Simulation summary

1. lanthanum nickel titanium oxide (La₂NiTi₃O₁₀) [I-4m2, no. 119], (110) in-plane biaxial strain of +3%, no out-of-plane cell relaxation: DFT-PBEsol theoretical band gap E_g 0.0 eV
2. CSi7 [Amm2], +1% uniaxial strain along [010]: DFT-r2SCAN theoretical band gap E_g 0.0 eV